Computed values

Calculations on MnRu₂PtNi₄ intermetallic in P4/mmm with r2SCAN (remark: doubtful) yield a bulk modulus of 186 GPa.

With LDA, we obtain for Ca₂Co₂N₃ (calcium cobalt nitride) in C2/m a density of states within about 0.2 eV of the Fermi level of 0.797 states/eV per atom and a largest spin moment on one atom of 0.000 μB.

Calculations on Mg₆TiO₈ (magnesium titanium oxide) in Fm3̄m (under uniaxial strain of +1% in the [001] direction) with r2SCAN yield a lowest optical phonon at the zone centre (negative if imaginary) of 190.6 cm⁻¹.

With optB88-vdW, we obtain for calcium thiosilicate in P2₁/m a mean electron mass of 0.60 m_e.